Au-Al compound Au₃Al₂ (space group R3̄m), (101̄1) surface, 10.5 Å thick film | GGA-PBEsol | work function 4.64 eV
Sc-Rh-Au-Cu compound Sc₄Rh₂AuCu (space group R3̄m), (101̄0) surface, 4.0 Å thick film | r²SCAN | work function 3.12 eV
TaWS₃Te, antimony replacing tellurium (Sb(Te)) in a sheet, substituted fraction x = 1/6 | r²SCAN (remark: doubtful) | work function 5.77 eV
V₈AlGe₂ (vanadium aluminum germanide) (space group C2/m), (1 1 0) surface, 7.9 Å thick film | r²SCAN | work function 3.92 eV
Mg-Hf-Pt-Pd compound MgHfPtPd (space group F4̄3m), (1 1 0) surface, 9.1 Å thick film | HSE | work function 4.07 eV
HfCuGeSi (space group P4/nmm), (1 0 0) surface, 11.1 Å thick film | GGA-PBEsol | work function 4.44 eV
CuSn₂As₃ (copper tin arsenide) (space group Cc), (0 1 0) surface, 6.2 Å thick film | GGA-PBEsol | work function 4.80 eV
V₂CSn MAX phase (space group P6₃/mmc), (112̄0) surface, 7.7 Å thick film | HSE | work function 4.01 eV
YIrSi (yttrium iridium silicide) (space group Pnma), (0 1 0) surface, 4.2 Å thick film | TASK | work function 1.91 eV
Mg4ZrZn5 (space group P4/mmm), (110) surface, 4.5 Å film | r²SCAN | work function 3.61 eV
Ni₃AgSn₂Sb (nickel silver tin antimonide) (space group Cm), (0 1 0) surface, 4.1 Å thick film | GAM | work function 4.21 eV
Hf₅MoN₆ (hafnium molybdenum nitride) (space group P6̄2m), (101̄0) surface, 13.8 Å thick film | r2SCAN+SOC | work function 3.93 eV